r2SCAN run on hexagonal La2O3 in P-3m1, #164, C at the La position, M_tot = 1 μ_B at q = +2, M_tot = 0 μ_B at q = +1 (remark: the same atoms are lower as another defect; the host itself traps this carrier about as well; this method missed its lab check) finished: (+1/+2) charge transition level above the VBM = 0.02 eV, (+1/+2) charge transition level below the CBM = 4.21 eV
DD-r2SCAN run on wurtzite AlN, Sr at the Al position, M_tot = 2 μ_B at q = +1, M_tot = 1 μ_B at q = 0 finished: (0/+1) charge transition level above the VBM = 1.28 eV, (0/+1) charge transition level below the CBM = 5.37 eV